Calculated properties

the aqueous equilibrium [Co(H2O)6]²⁺ + C6H5O⁻ ⇌ [Co(C6H5O)(H2O)5]⁺ + H2O, ligand, in any protonation state: phenolate by ωB97M-V/SMD//B3LYP-D4 with 12 explicit outer waters (remark: this method missed its lab check; the method's mean absolute error on like measurements is 1.8 log units) -> decadic logarithm of the complexation constant at 25 °C 2.6, standard reaction Gibbs energy at 25 °C -14.7 kJ mol⁻¹
gaseous GeH(OMe)3, name: trimethoxygermane by binary-encounter-Bethe (BEB) theory on Hartree-Fock orbitals with an ωB97M-V threshold (remark: not checked against measurements) -> total electron impact ionisation cross-section at 12 eV 0.161 Å², total electron impact ionisation cross-section at 15 eV 1.15 Å², total electron impact ionisation cross-section at 20 eV 3.99 Å², total electron impact ionisation cross-section at 30 eV 9.12 Å², total electron impact ionisation cross-section at 50 eV 13.9 Å², total electron impact ionisation cross-section at 70 eV 15.3 Å²
the reaction N2H4* + O* → NH2NH* + OH* on W(110) by rev-vdW-DF2 (remark: not checked against measurements) -> surface reaction energy ΔE, each adsorbate in its own cell -0.05 eV
gas-phase reaction SiH3Cl → SiH2Cl + H by PBE0-D3(BJ) -> BDE at 298 K 363.7 kJ mol⁻¹, ΔS of reaction at T = 298 K and p = 1 bar 126 J/(mol K)